First-principles data

Task: estimate the r²SCAN+rVV10 result for AcHgTl in P63/mmc.
Answer: volume 30.2 A^3/atom

Task: estimate the r2SCAN result for Ti3CSe in Cmcm.
Answer: ωp,mid/ωp,max (principal values) 0.97, solar absorptance of a flat surface 43 %, visible light transmission (VLT) at 10 nm film thickness 30 %, plasmonic FOM (−Re ε/Im ε) at 633 nm 0.11, reflectivity at 633 nm 55 % and reflectivity difference ΔR between polarisations at λ = 633 nm 3 points